Pt2Rh4Nb [P1] / r²SCAN / average QTAIM charge of Nb: 1.57 e / average QTAIM charge of Rh: -0.17 e / average QTAIM charge of Pt: -0.45 e
Pd4AgZn15 [P4/mmm] / r²SCAN / average QTAIM charge of Pd: -0.65 e / average QTAIM charge of Ag: -0.38 e / average QTAIM charge of Zn: 0.20 e
TbTc2 [P63/mmc] / r²SCAN / average QTAIM charge of Tb: 1.39 e / average QTAIM charge of Tc: -0.70 e
PbTlFr [Cm] / r²SCAN / average QTAIM charge of Fr: 0.68 e / average QTAIM charge of Tl: -0.29 e / average QTAIM charge of Pb: -0.40 e
Sn6InIr4 [I-42m] / r²SCAN / average QTAIM charge of Ir: -1.15 e / average QTAIM charge of In: 0.57 e / average QTAIM charge of Sn: 0.67 e
RhMgSr [P4/nmm] / r²SCAN / average QTAIM charge of Sr: 1.21 e / average QTAIM charge of Mg: 1.44 e / average QTAIM charge of Rh: -2.65 e
α-quartz-type GaAsO4 [P3_121] / r²SCAN / average QTAIM charge of Ga: 2.04 e / average QTAIM charge of As: 2.91 e / average QTAIM charge of O: -1.24 e
La2Co2Ge [C2/c] / r²SCAN / average QTAIM charge of La: 1.21 e / average QTAIM charge of Co: -0.68 e / average QTAIM charge of Ge: -1.06 e
NbLiO3 [P4mm] / r²SCAN / average QTAIM charge of Li: 0.92 e / average QTAIM charge of Nb: 2.86 e / average QTAIM charge of O: -1.26 e
K3Ce3HgSe8 [C2/m] / r²SCAN+rVV10 / average QTAIM charge of K: 0.81 e / average QTAIM charge of Ce: 1.86 e / average QTAIM charge of Hg: 0.44 e / average QTAIM charge of Se: -1.06 e
Cs2TiP2 [Ibam] / r²SCAN+rVV10 / average QTAIM charge of Cs: 0.74 e / average QTAIM charge of Ti: 1.57 e / average QTAIM charge of P: -1.53 e
ScMgTlTe3 [P2_1/m] / r²SCAN+rVV10 / average QTAIM charge of Tl: 0.53 e / average QTAIM charge of Mg: 1.59 e / average QTAIM charge of Sc: 1.70 e / average QTAIM charge of Te: -1.27 e
AcLiNH [P4/nmm] / r²SCAN / average QTAIM charge of Li: 0.87 e / average QTAIM charge of Ac: 1.91 e / average QTAIM charge of N: -1.95 e / average QTAIM charge of H: -0.82 e
K2Zn2Si8O19 [C2] / r²SCAN / average QTAIM charge of K: 0.89 e / average QTAIM charge of Zn: 1.35 e / average QTAIM charge of Si: 3.35 e / average QTAIM charge of O: -1.65 e
ZrPuF6 [R-3m] / r²SCAN+U / average QTAIM charge of Pu: 1.87 e / average QTAIM charge of Zr: 2.82 e / average QTAIM charge of F: -0.78 e
SnHoCsCl6 [P312] / r²SCAN+rVV10 / average QTAIM charge of Cs: 0.90 e / average QTAIM charge of Ho: 2.12 e / average QTAIM charge of Sn: 1.37 e / average QTAIM charge of Cl: -0.73 e
NpCsI6 [R-3m] / r²SCAN+U / average QTAIM charge of Cs: 0.87 e / average QTAIM charge of Np: 1.93 e / average QTAIM charge of I: -0.47 e
SnSrSiO5 [C2/c] / r²SCAN / average QTAIM charge of Sr: 1.66 e / average QTAIM charge of Sn: 2.64 e / average QTAIM charge of Si: 3.31 e / average QTAIM charge of O: -1.52 e
AgYSe2 [Cm] / r²SCAN / average QTAIM charge of Ag: 0.35 e / average QTAIM charge of Y: 1.98 e / average QTAIM charge of Se: -1.16 e
C21H15ClO [Cc] / r²SCAN+rVV10 / average QTAIM charge of C: 0.02 e / average QTAIM charge of H: 0.07 e / average QTAIM charge of O: -1.19 e / average QTAIM charge of Cl: -0.25 e
GaZnIrRu [F-43m] / r²SCAN / average QTAIM charge of Ru: -0.30 e / average QTAIM charge of Ir: -0.94 e / average QTAIM charge of Zn: 0.53 e / average QTAIM charge of Ga: 0.70 e
PdFeCo2Se6 [R3] / r²SCAN / average QTAIM charge of Co: 0.59 e / average QTAIM charge of Fe: 0.83 e / average QTAIM charge of Pd: 0.27 e / average QTAIM charge of Se: -0.38 e
BiTiHfAs [P-6m2] / r²SCAN / average QTAIM charge of Hf: 1.57 e / average QTAIM charge of Ti: 1.34 e / average QTAIM charge of Bi: -1.13 e / average QTAIM charge of As: -1.78 e
C10H14Cl6S2Sb2 [P2_1/c] / r²SCAN+rVV10 / average QTAIM charge of Sb: 1.63 e / average QTAIM charge of C: -0.05 e / average QTAIM charge of H: 0.06 e / average QTAIM charge of S: -0.04 e / average QTAIM charge of Cl: -0.59 e